First-principles data

| crystal | symmetry | expt. | method | density of states within about 0.2 eV of the Fermi level [states/eV per atom] | mean Fermi velocity [10⁵ m/s] | spin polarisation near the Fermi level [%] | largest spin moment on one atom [μB] |
|---|---|---|---|---|---|---|---|
| manganese silicide (Mn3Si) | Fm-3m, No. 225 | ordered moment = 0.19 μB (D0_3, for Mn, 4.2 K, B/D sites) | vdW-DF-cx | 1.105 | 1.776 | 59.13 | 2.085 |